Relaxed structures from a DFT study of Zn on Al's site at the As core of the 30° Shockley partial in AlAs (F-43m)

They can include metastable forms and reference structures, such as a clean host or a free molecule. Learned potentials proposed many of the starting structures, and made any amorphous part.

The defect in the dipole's cell (Al287As288Zn, charge +1), relaxed in r2SCAN:
576
Lattice="21.4726 -19.6914 0.9582 20.3661 19.6914 -0.876 0 0 16.0645" pbc="T T T"
As 12.512 9.412 -0.374
Al 14.848 10.221 -0.255
Al 28.769 10.242 -0.31
As 17.217 6.142 -0.203
As 24.186 6.135 -0.168
Al 19.538 6.953 -0.169
Al 26.491 6.96 -0.226
As 19.513 9.41 -0.188
As 26.465 9.409 -0.232
Al 21.832 10.226 -0.182
As 14.876 12.691 -0.236
As 21.834 12.682 -0.152
Al 17.212 13.504 -0.161
Al 24.149 13.504 -0.179
As 21.945 2.857 -0.082
Al 17.281 3.687 -0.133
Al 24.247 3.682 -0.108
As 17.274 15.969 -0.077
As 24.172 15.954 -0.107
Al 19.615 16.804 -0.05
Al 15.243 0.416 0.036
Al 22.074 0.403 0.046
As 13.008 -0.46 0.114
Al 26.914 -2.874 0.237
Al 13.009 -2.92 0.274
As 29.341 -6.959 0.388
As 31.688 -3.612 0.376
Al 10.745 -6.304 0.456
Al 31.668 -6.112 0.479
As 10.779 -3.902 0.461
As 8.403 -7.014 0.595
Al 6.102 -2.877 0.701
Al 34.052 -2.902 0.778
As 6.16 -0.441 0.851
Al 3.941 0.424 0.943
As 34.324 -0.43 1.1
As 41.271 -0.423 1.06
Al 38.983 0.418 1.115
As 4.253 2.874 1.207
Al 6.627 3.663 1.314
Al 34.61 3.787 1.43
As 6.655 6.138 1.375
Al 32.259 0.67 1.522
As 34.598 6.219 1.493
As 32.282 3.045 1.642
Al 8.998 6.923 1.56
Al 11.345 10.249 1.613
As 9.582 -0.595 1.734
As 11.438 2.809 1.673
As 13.707 6.136 1.712
Al 29.954 7.011 1.664
As 29.944 9.45 1.681
Al 13.751 3.672 1.786
Al 27.695 3.709 1.827
As 20.706 6.135 1.847
As 27.661 6.158 1.78
Al 16.035 6.951 1.792
Al 23.019 6.955 1.838
As 16.022 9.414 1.765
As 22.993 9.409 1.823
Al 18.35 10.227 1.818
Al 25.305 10.23 1.783
As 18.367 12.688 1.848
As 25.303 12.68 1.811
As 18.457 2.862 1.898
As 25.413 2.86 1.908
Al 20.77 3.68 1.912
Al 20.692 13.51 1.867
As 20.745 15.969 1.948
Al 23.071 16.809 1.929
Al 11.768 0.378 2.034
Al 25.571 0.408 2.036
As 16.308 -0.413 2.103
As 23.271 -0.421 2.059
As 30.195 -0.409 2.051
Al 18.607 0.41 2.061
As 18.769 -16.812 2.192
Al 21.095 -15.985 2.161
As 21.152 -13.524 2.241
As 21.086 -3.689 2.186
Al 16.435 -2.869 2.209
Al 23.401 -2.876 2.194
Al 16.549 -12.674 2.294
Al 23.481 -12.71 2.256
As 16.538 -10.225 2.325
As 23.498 -10.246 2.283
Al 18.855 -9.414 2.282
Al 25.827 -9.434 2.33
As 18.828 -6.959 2.266
As 25.82 -6.966 2.303
Al 14.18 -6.158 2.345
Al 21.145 -6.147 2.253
As 14.138 -3.703 2.303
As 28.117 -3.682 2.286
Al 30.452 -2.876 2.338
Al 28.149 -6.155 2.374
Al 9.564 -2.975 2.372
As 30.496 -10.284 2.472
Al 11.896 -9.441 2.459
As 11.881 -7 2.491
As 32.838 -6.955 2.519
Al 7.242 -6.179 2.61
Al 35.181 -6.175 2.72
As 7.254 -3.739 2.665
Zn 7.498 0.431 2.735
As 35.231 -3.699 2.799
Al 37.591 -2.893 2.892
As 2.85 -0.422 2.969
Al 0.567 0.417 3.021
As 37.766 -0.425 3.091
Al 35.503 0.468 3.146
As 7.831 2.822 3.293
As 35.678 2.908 3.425
Al 33.445 7.004 3.529
Al 10.159 3.592 3.601
As 10.191 6.082 3.594
As 12.517 9.417 3.644
Al 31.087 3.798 3.676
As 31.121 6.225 3.662
Al 12.511 6.938 3.697
Al 28.777 10.257 3.697
As 14.942 2.857 3.834
As 28.844 2.894 3.85
As 17.211 6.133 3.815
As 24.188 6.14 3.845
Al 19.534 6.949 3.848
Al 26.491 6.972 3.791
As 19.515 9.409 3.828
As 26.471 9.422 3.782
Al 14.848 10.231 3.761
Al 21.835 10.229 3.835
As 14.869 12.702 3.782
Al 24.166 13.517 3.834
As 21.945 2.858 3.929
Al 17.27 3.674 3.887
Al 24.244 3.687 3.907
As 21.848 12.688 3.864
Al 17.206 13.508 3.855
As 17.259 15.973 3.94
As 24.223 15.974 3.908
Al 22.092 0.405 4.048
Al 28.996 0.458 4.032
Al 19.597 16.803 3.964
As 19.799 -0.419 4.061
As 26.729 -0.425 4.075
Al 15.076 0.408 4.077
As 22.231 -16.813 4.163
Al 17.64 -15.971 4.215
Al 24.573 -15.996 4.177
As 17.609 -3.695 4.213
As 24.584 -3.694 4.224
Al 19.914 -2.874 4.184
As 12.745 -0.427 4.183
As 17.678 -13.514 4.291
As 24.634 -13.53 4.265
Al 20.001 -12.698 4.257
Al 26.97 -12.719 4.332
As 20.008 -10.238 4.288
Al 15.38 -9.422 4.345
Al 22.332 -9.426 4.287
As 15.355 -6.973 4.336
As 22.312 -6.965 4.269
Al 24.636 -6.157 4.297
Al 17.664 -6.15 4.276
Al 12.95 -2.878 4.296
Al 26.906 -2.883 4.264
As 13.071 -10.253 4.434
As 26.995 -10.248 4.351
As 29.338 -6.96 4.409
As 31.688 -3.623 4.414
Al 29.33 -9.443 4.457
Al 10.687 -6.133 4.48
Al 31.669 -6.123 4.502
As 10.638 -3.65 4.484
As 8.395 -6.989 4.602
Al 6.177 -2.861 4.724
Al 34.05 -2.894 4.807
As 6.429 -0.421 4.812
Al 4.122 0.398 4.947
As 34.3 -0.418 5.128
As 41.199 -0.422 5.073
Al 38.912 0.422 5.133
As 4.278 2.866 5.213
Al 6.637 3.678 5.258
As 6.663 6.146 5.388
Al 34.6 3.783 5.475
As 34.594 6.217 5.526
Al 9.005 6.927 5.564
Al 11.347 10.251 5.63
Al 32.248 0.671 5.673
As 11.393 2.791 5.701
As 32.271 3.049 5.681
As 13.695 6.118 5.731
Al 29.946 7.019 5.684
As 29.94 9.456 5.687
Al 13.731 3.649 5.812
As 27.653 6.162 5.794
Al 16.027 6.941 5.808
As 16.019 9.407 5.778
As 22.992 9.405 5.839
Al 18.348 10.224 5.832
Al 25.304 10.222 5.801
As 25.296 12.671 5.832
As 18.463 2.861 5.91
As 25.399 2.86 5.923
Al 20.775 3.678 5.928
Al 27.678 3.715 5.861
As 20.708 6.133 5.863
Al 23.021 6.951 5.855
As 18.367 12.687 5.858
Al 20.693 13.51 5.877
Al 23.07 16.813 5.925
Al 18.621 0.408 6.044
As 20.746 15.97 5.952
As 16.327 -0.421 6.054
As 23.239 -0.426 6.076
As 30.17 -0.42 6.078
Al 25.528 0.407 6.057
As 18.75 -16.812 6.212
Al 21.081 -15.984 6.177
As 21.08 -3.694 6.207
Al 16.437 -2.875 6.208
Al 23.392 -2.881 6.213
As 21.144 -13.524 6.258
Al 16.546 -12.676 6.317
Al 23.473 -12.706 6.269
As 16.535 -10.227 6.348
As 23.494 -10.244 6.299
Al 18.853 -9.417 6.301
Al 25.823 -9.435 6.349
As 18.824 -6.962 6.288
As 25.816 -6.968 6.321
Al 14.185 -6.166 6.344
Al 21.141 -6.151 6.272
As 14.141 -3.713 6.279
As 28.109 -3.686 6.309
Al 11.647 0.391 6.263
Al 11.895 -9.446 6.44
As 11.883 -7.005 6.432
Al 28.144 -6.158 6.396
Al 30.443 -2.882 6.376
As 30.498 -10.282 6.488
As 32.838 -6.955 6.542
Al 7.239 -6.211 6.636
Al 9.535 -3.005 6.621
Al 35.177 -6.161 6.742
As 7.232 -3.773 6.715
As 35.219 -3.684 6.833
Al 37.581 -2.886 6.914
As 2.853 -0.413 6.912
Al 7.338 0.422 6.939
Al 0.565 0.42 6.987
As 37.731 -0.42 7.125
Al 35.449 0.452 7.244
As 9.528 -0.601 7.25
As 7.776 2.848 7.307
As 35.665 2.899 7.462
Al 10.157 3.595 7.634
As 10.172 6.08 7.612
Al 33.43 7.024 7.556
Al 31.08 3.809 7.722
As 31.109 6.239 7.676
Al 12.504 6.932 7.713
As 12.513 9.412 7.66
Al 28.771 10.237 7.715
As 14.966 2.857 7.847
As 17.217 6.14 7.829
Al 26.49 6.96 7.816
As 19.514 9.41 7.844
As 26.465 9.409 7.801
Al 14.847 10.226 7.773
As 14.874 12.696 7.791
As 28.835 2.891 7.86
Al 17.283 3.685 7.899
Al 24.245 3.68 7.934
As 24.185 6.133 7.865
Al 19.539 6.952 7.864
Al 21.834 10.226 7.851
As 21.837 12.683 7.88
Al 17.211 13.508 7.867
Al 24.152 13.503 7.851
As 17.272 15.971 7.947
As 24.172 15.959 7.923
Al 28.948 0.449 8.039
As 21.943 2.855 7.95
Al 19.611 16.806 7.974
As 19.765 -0.417 8.084
As 26.685 -0.426 8.073
Al 15.235 0.414 8.071
Al 22.07 0.4 8.074
As 22.232 -16.812 8.169
Al 17.622 -15.977 8.239
Al 24.574 -15.992 8.174
As 17.593 -3.689 8.23
As 24.576 -3.699 8.239
Al 19.901 -2.872 8.201
As 12.99 -0.461 8.15
As 17.675 -13.52 8.311
As 24.632 -13.529 8.274
Al 19.996 -12.702 8.275
Al 26.97 -12.723 8.344
As 20.007 -10.243 8.304
Al 22.329 -9.43 8.305
As 22.31 -6.97 8.286
Al 24.632 -6.16 8.315
Al 17.654 -6.145 8.294
Al 13.014 -2.922 8.306
Al 26.893 -2.879 8.284
As 26.995 -10.253 8.368
Al 15.37 -9.415 8.364
As 15.341 -6.962 8.356
As 29.338 -6.963 8.427
As 31.691 -3.621 8.437
As 13.052 -10.221 8.451
Al 29.329 -9.445 8.474
Al 10.746 -6.303 8.489
Al 31.666 -6.114 8.521
As 10.778 -3.895 8.491
As 8.405 -7.018 8.619
Al 6.109 -2.899 8.735
Al 34.046 -2.828 8.843
As 6.149 -0.43 8.888
Al 3.911 0.437 8.98
As 41.254 -0.42 9.075
Al 38.96 0.416 9.128
As 34.179 -0.368 9.192
As 4.239 2.882 9.235
Al 6.604 3.675 9.305
As 6.654 6.141 9.41
Al 34.545 3.769 9.501
As 34.59 6.209 9.537
Al 9.001 6.921 9.589
Al 11.345 10.249 9.647
As 11.439 2.815 9.698
As 32.237 3.028 9.678
As 13.706 6.134 9.744
Al 29.946 7.026 9.705
As 29.941 9.462 9.71
As 9.593 -0.615 9.782
Al 13.76 3.672 9.819
As 27.66 6.152 9.816
Al 16.035 6.95 9.823
As 16.022 9.413 9.793
Al 18.349 10.227 9.849
Al 25.306 10.226 9.818
As 25.3 12.677 9.844
As 18.459 2.861 9.931
As 25.415 2.859 9.947
Al 20.773 3.678 9.948
Al 27.706 3.698 9.895
As 20.707 6.134 9.881
Al 23.021 6.952 9.874
As 22.993 9.407 9.856
As 18.366 12.689 9.877
Al 20.691 13.51 9.897
As 30.074 -0.436 10.014
As 20.741 15.97 9.975
Al 23.066 16.805 9.959
As 16.311 -0.414 10.133
As 23.249 -0.425 10.093
Al 11.784 0.398 10.082
Al 18.612 0.409 10.093
Al 25.542 0.405 10.082
As 18.759 -16.816 10.223
Al 21.084 -15.986 10.189
As 21.079 -3.694 10.218
Al 16.44 -2.87 10.241
Al 23.391 -2.88 10.229
As 21.146 -13.527 10.273
Al 16.537 -12.679 10.332
Al 23.474 -12.713 10.286
As 23.492 -10.25 10.317
Al 18.851 -9.418 10.315
As 18.824 -6.963 10.299
As 25.809 -6.976 10.337
Al 21.14 -6.151 10.286
As 14.143 -3.704 10.334
As 28.092 -3.7 10.323
Al 32.204 0.676 10.333
As 16.535 -10.229 10.358
Al 25.819 -9.439 10.365
Al 14.184 -6.16 10.377
Al 28.135 -6.163 10.41
Al 9.566 -3.015 10.42
Al 30.408 -2.85 10.366
As 30.496 -10.287 10.506
Al 11.897 -9.44 10.492
As 11.884 -6.999 10.521
As 32.84 -6.957 10.555
Al 7.244 -6.205 10.64
Al 35.183 -6.168 10.748
As 7.255 -3.758 10.695
As 35.241 -3.699 10.825
Al 7.495 0.409 10.772
Al 37.597 -2.888 10.921
As 2.837 -0.424 10.997
Al 0.552 0.419 11.042
As 37.805 -0.429 11.113
Al 35.517 0.389 11.187
As 7.819 2.82 11.305
As 35.669 2.863 11.455
Al 10.189 3.58 11.644
As 10.181 6.068 11.627
Al 33.436 7.011 11.565
Al 31.139 3.838 11.721
As 31.107 6.264 11.7
Al 12.509 6.928 11.73
As 12.513 9.409 11.677
Al 28.779 10.254 11.733
As 17.211 6.134 11.847
Al 26.497 6.968 11.827
As 26.472 9.419 11.816
Al 14.847 10.224 11.79
As 14.871 12.693 11.807
As 14.945 2.855 11.867
As 28.891 2.865 11.881
Al 17.273 3.674 11.919
Al 24.251 3.683 11.947
As 24.192 6.138 11.881
Al 19.535 6.95 11.881
As 19.515 9.41 11.86
Al 21.836 10.23 11.867
As 21.847 12.69 11.896
Al 17.206 13.504 11.886
Al 24.166 13.515 11.869
As 24.218 15.976 11.94
As 21.95 2.858 11.966
As 17.262 15.967 11.969
Al 19.597 16.801 11.995
As 19.803 -0.419 12.097
As 26.699 -0.424 12.114
Al 15.085 0.407 12.109
Al 22.097 0.405 12.092
Al 28.992 0.393 12.058
As 22.226 -16.812 12.191
Al 17.611 -15.984 12.244
Al 24.564 -15.99 12.21
As 17.611 -3.694 12.246
Al 19.915 -2.873 12.219
As 12.752 -0.429 12.217
As 17.674 -13.523 12.322
As 24.63 -13.528 12.298
Al 19.994 -12.702 12.289
As 20.005 -10.242 12.32
Al 22.327 -9.429 12.321
As 22.308 -6.968 12.303
Al 24.63 -6.159 12.331
Al 17.666 -6.149 12.309
As 24.574 -3.699 12.257
Al 12.958 -2.882 12.328
Al 26.891 -2.876 12.297
Al 26.967 -12.719 12.368
As 26.996 -10.249 12.384
Al 15.381 -9.419 12.378
As 15.358 -6.97 12.369
As 29.345 -6.956 12.438
As 31.705 -3.596 12.427
As 13.074 -10.246 12.466
Al 29.331 -9.439 12.49
Al 10.691 -6.142 12.514
Al 31.671 -6.095 12.527
As 10.647 -3.659 12.524
As 8.398 -6.992 12.637
Al 6.181 -2.899 12.753
Al 34.086 -2.864 12.835
As 6.435 -0.436 12.848
Al 32.29 0.675 12.932
Al 4.096 0.404 12.975
As 41.218 -0.426 13.103
As 34.429 -0.445 13.23
Al 38.939 0.419 13.152
As 4.27 2.864 13.245
Al 6.625 3.661 13.321
As 6.664 6.132 13.416
Al 34.581 3.777 13.484
As 34.603 6.216 13.55
Al 9.005 6.92 13.603
As 11.397 2.784 13.742
As 32.296 3.005 13.693
Al 29.947 7.029 13.72
As 29.939 9.465 13.731
Al 11.345 10.252 13.66
Al 13.736 3.648 13.846
As 13.694 6.116 13.765
As 27.661 6.152 13.828
Al 16.026 6.941 13.84
As 16.017 9.406 13.81
Al 25.304 10.223 13.833
As 18.464 2.862 13.944
Al 27.711 3.697 13.867
As 20.708 6.135 13.895
Al 23.021 6.952 13.886
As 22.992 9.406 13.872
Al 18.346 10.223 13.865
As 18.365 12.686 13.892
As 25.296 12.672 13.866
Al 20.691 13.509 13.911
As 25.419 2.86 13.96
Al 20.775 3.68 13.96
As 20.744 15.97 13.985
Al 23.068 16.811 13.966
As 16.335 -0.42 14.086
As 23.253 -0.422 14.125
As 30.306 -0.358 14.061
Al 18.627 0.41 14.077
Al 25.548 0.407 14.103
As 18.755 -16.812 14.234
Al 21.081 -15.982 14.208
As 21.082 -3.691 14.242
Al 16.439 -2.875 14.241
Al 23.395 -2.877 14.248
As 21.146 -13.522 14.289
Al 16.547 -12.673 14.345
Al 23.473 -12.704 14.305
As 23.496 -10.241 14.331
Al 18.855 -9.414 14.334
As 18.826 -6.959 14.322
Al 21.142 -6.148 14.306
As 14.144 -3.712 14.313
As 28.125 -3.674 14.328
Al 11.653 0.38 14.3
As 16.539 -10.224 14.38
Al 25.825 -9.43 14.38
As 25.822 -6.963 14.351
Al 14.187 -6.165 14.377
Al 28.15 -6.145 14.42
Al 30.447 -2.807 14.36
As 30.497 -10.287 14.519
Al 11.897 -9.445 14.472
As 11.886 -7.006 14.467
As 32.838 -6.954 14.565
Al 7.24 -6.213 14.671
Al 9.54 -3.007 14.658
Al 35.184 -6.181 14.77
As 7.235 -3.776 14.751
As 35.243 -3.714 14.85
Al 37.597 -2.891 14.946
As 2.853 -0.416 14.945
Al 0.567 0.42 15.021
Al 7.361 0.415 15.008
As 37.818 -0.431 15.168
Al 35.558 0.451 15.209
As 9.551 -0.611 15.279
As 7.78 2.843 15.35
As 35.692 2.899 15.466
As 10.173 6.077 15.647
Al 33.438 7.028 15.569
Al 10.161 3.59 15.68
Al 31.118 3.795 15.68
As 31.123 6.229 15.706
Al 12.503 6.932 15.747
As 14.967 2.859 15.881
As 28.868 2.895 15.891
Al 29.048 0.451 16.009
As 19.768 -0.414 16.121
As 26.764 -0.417 16.115
As 22.234 -16.812 16.201
Al 24.579 -15.996 16.224
Al 19.903 -2.869 16.235
Al 17.64 -15.972 16.264
As 17.684 -13.515 16.339
As 24.635 -13.531 16.305
Al 20.004 -12.697 16.307
As 20.013 -10.238 16.337
Al 22.335 -9.424 16.338
As 22.318 -6.963 16.318
Al 24.641 -6.152 16.344
Al 17.655 -6.142 16.327
As 17.594 -3.686 16.265
As 24.592 -3.69 16.271
Al 26.973 -12.727 16.379
As 26.997 -10.254 16.396
Al 15.372 -9.412 16.394
As 15.342 -6.96 16.389
As 13.054 -10.219 16.483
Al 29.331 -9.443 16.504
